amorphous-phase InGaZnO$_4$, O atom (neighbours Ga at 1.85 Å (which has 3 O), Ga at 1.89 Å (4 O), In at 2.13 Å (6 O); 3.24 Å from the defect) at an O vacancy (charge +1; the missing O was bonded to 2 Ga and 1 Zn; nearest metals Ga at 2.3 Å, Zn at 2.7 Å, Ga at 3.2 Å, Ga at 3.3 Å and Zn at 3.5 Å); LAK on r2SCAN geometries (remark: a learned potential made the glass; this form is never the stable one in HSE06); net s spin on the atom (in its PAW sphere): 0.006 electrons; net p spin on the atom (in its PAW sphere): 0.056 electrons